{"formula": "tungsten silicide (WSi2)", "sg": "I4/mmm", "case": "phosphorus interstitial (P_i)", "xc": "RPBE", "remark": "not checked against measurements; a host atom left its site as it relaxed; may not be converged with the cell's size", "formation energy relative to the most stable P site in the extreme W-rich limit, where a native defect has zero formation energy [eV]": 7.13, "formation energy relative to the most stable P site in the extreme Si-rich limit, where a native defect has zero formation energy [eV]": 4.71, "ΔE_f relative to the most stable P site (midpoint chemical potentials) [eV]": 5.92}
{"formula": "CuAl2 intermetallic", "sg": "I4/mcm", "case": "phosphorus replacing copper (PCu)", "xc": "RPBE", "remark": "not checked against measurements", "formation energy relative to the most stable P site in the extreme Cu-rich limit, where a native defect has zero formation energy [eV]": 0.82, "formation energy relative to the most stable P site in the extreme Al-rich limit, where a native defect has zero formation energy [eV]": 0.00, "ΔE_f relative to the most stable P site (midpoint chemical potentials) [eV]": 0.25}
{"formula": "TiSi2", "sg": "Cmcm", "case": "off-center P on Ti's site", "xc": "RPBE", "remark": "not checked against measurements", "formation energy relative to the most stable P site in the extreme Ti-rich limit, where a native defect has zero formation energy [eV]": 4.18, "formation energy relative to the most stable P site in the extreme Si-rich limit, where a native defect has zero formation energy [eV]": 0.90, "ΔE_f relative to the most stable P site (midpoint chemical potentials) [eV]": 2.54}
{"formula": "Ta", "sg": "Im-3m", "case": "substitutional phosphorus (PTa)", "xc": "DFT (PBEsol)", "remark": "not checked against measurements", "relative formation energy of P (most stable site = 0) [eV]": 0.00}
{"formula": "nickel silicide (Ni2Si)", "sg": "Pnma", "case": "phosphorus replacing silicon (PSi)", "xc": "DFT (PBEsol)", "remark": "not checked against measurements", "formation energy relative to the most stable P site in the extreme Ni-rich limit, where a native defect has zero formation energy [eV]": 0.00, "formation energy relative to the most stable P site in the extreme Si-rich limit, where a native defect has zero formation energy [eV]": 0.00, "ΔE_f relative to the most stable P site (midpoint chemical potentials) [eV]": 0.00}
{"formula": "cobalt silicide (CoSi)", "sg": "P213", "case": "phosphorus replacing cobalt (PCo)", "xc": "RPBE", "remark": "not checked against measurements; may not be converged with the cell's size", "formation energy relative to the most stable P site in the extreme Co-rich limit, where a native defect has zero formation energy [eV]": 5.25, "formation energy relative to the most stable P site in the extreme Si-rich limit, where a native defect has zero formation energy [eV]": 1.80, "ΔE_f relative to the most stable P site (midpoint chemical potentials) [eV]": 3.53}
{"formula": "tantalum silicide (TaSi2)", "sg": "P6222", "case": "phosphorus interstitial (P_i)", "xc": "DFT (r2SCAN)", "remark": "not checked against measurements", "formation energy relative to the most stable P site in the extreme Ta-rich limit, where a native defect has zero formation energy [eV]": 5.10, "formation energy relative to the most stable P site in the extreme Si-rich limit, where a native defect has zero formation energy [eV]": 3.03, "ΔE_f relative to the most stable P site (midpoint chemical potentials) [eV]": 4.07}
{"formula": "molybdenum silicide (MoSi2)", "sg": "I4/mmm", "case": "phosphorus interstitial (P_i)", "xc": "DFT (PBEsol)", "remark": "not checked against measurements; may not be converged with the cell's size", "formation energy relative to the most stable P site in the extreme Mo-rich limit, where a native defect has zero formation energy [eV]": 6.93, "formation energy relative to the most stable P site in the extreme Si-rich limit, where a native defect has zero formation energy [eV]": 4.06, "ΔE_f relative to the most stable P site (midpoint chemical potentials) [eV]": 5.49}
{"formula": "niobium silicide (NbSi2)", "sg": "P6222", "case": "phosphorus interstitial (P_i)", "xc": "DFT (r2SCAN)", "remark": "not checked against measurements", "formation energy relative to the most stable P site in the extreme Nb-rich limit, where a native defect has zero formation energy [eV]": 4.26, "formation energy relative to the most stable P site in the extreme Si-rich limit, where a native defect has zero formation energy [eV]": 1.99, "ΔE_f relative to the most stable P site (midpoint chemical potentials) [eV]": 3.12}
{"formula": "nickel silicide (NiSi2)", "sg": "Fm-3m", "case": "phosphorus interstitial (P_i)", "xc": "DFT (r2SCAN)", "remark": "not checked against measurements; the real crystal may never be dilute in its defects; may not be converged with the cell's size", "formation energy relative to the most stable P site in the extreme Ni-rich limit, where a native defect has zero formation energy [eV]": 3.62, "formation energy relative to the most stable P site in the extreme Si-rich limit, where a native defect has zero formation energy [eV]": 2.92, "ΔE_f relative to the most stable P site (midpoint chemical potentials) [eV]": 3.25}
{"formula": "Cu", "sg": "Fm-3m", "case": "substitutional phosphorus (PCu)", "xc": "RPBE", "remark": "not checked against measurements", "relative formation energy of P (most stable site = 0) [eV]": 0.00}
{"formula": "nickel silicide (NiSi)", "sg": "Pnma", "case": "phosphorus replacing silicon (PSi)", "xc": "DFT (PBEsol)", "remark": "not checked against measurements", "formation energy relative to the most stable P site in the extreme Ni-rich limit, where a native defect has zero formation energy [eV]": 0.00, "formation energy relative to the most stable P site in the extreme Si-rich limit, where a native defect has zero formation energy [eV]": 0.00, "ΔE_f relative to the most stable P site (midpoint chemical potentials) [eV]": 0.00}
{"formula": "platinum silicide (PtSi)", "sg": "Pnma", "case": "phosphorus replacing silicon (PSi)", "xc": "DFT (PBEsol)", "remark": "not checked against measurements; the crystal distorts easily, so it may depend on the cell", "formation energy relative to the most stable P site in the extreme Pt-rich limit, where a native defect has zero formation energy [eV]": 0.00, "formation energy relative to the most stable P site in the extreme Si-rich limit, where a native defect has zero formation energy [eV]": 0.24, "ΔE_f relative to the most stable P site (midpoint chemical potentials) [eV]": 0.00}
{"formula": "molybdenum silicide (Mo3Si)", "sg": "Pm-3n", "case": "phosphorus interstitial (P_i)", "xc": "RPBE", "remark": "not checked against measurements; a host atom left its site as it relaxed", "formation energy relative to the most stable P site in the extreme Mo-rich limit, where a native defect has zero formation energy [eV]": 6.31, "formation energy relative to the most stable P site in the extreme Si-rich limit, where a native defect has zero formation energy [eV]": 4.34, "ΔE_f relative to the most stable P site (midpoint chemical potentials) [eV]": 5.01}
{"formula": "Ru", "sg": "P63/mmc", "case": "interstitial P", "xc": "DFT (r2SCAN)", "remark": "not checked against measurements", "relative formation energy of P (most stable site = 0) [eV]": 2.96}